First-principles data

Task: estimate the r2SCAN result for cubic Fe5Al8 (space group I-43m).
Answer: energy by which the lowest altermagnetic ordering is favored over its best non-AM competitor -136.5 meV per magnetic atom

Task: estimate the r2SCAN result for Mn4N3 (space group I4/mmm).
Answer: energy by which the lowest altermagnetic ordering is favored over its best non-AM competitor -100.6 meV per magnetic atom

Q: What does r2SCAN+U give for monoclinic Ni3(PO4)(P2O7) (space group P2_1/c)?
A: The energy by which the lowest altermagnetic ordering is favored over its best non-AM competitor is -6.1 meV per magnetic atom.

Task: estimate the r2SCAN result for tetragonal YCoC (space group P4_2/mmc).
Answer: energy by which the lowest altermagnetic ordering is favored over its best non-AM competitor -144.9 meV per magnetic atom